Calculated properties

When Rh$_{5}$WMg$_{4}$ (P4/mmm) is calculated with r²SCAN, the absorption of a small sphere in water (400 to 700 nm) is 19 μm²/μm³ and the absorption of a small sphere in water (700 to 1350 nm) is 5.1 μm²/μm³.

We ran r²SCAN on ordered RhIn$_{0.5}$Ga$_{0.5}$ (P4/mmm) and found that its absorption of a small sphere in water (400 to 700 nm) is 17 μm²/μm³ and its absorption of a small sphere in water (700 to 1350 nm) is 6.7 μm²/μm³.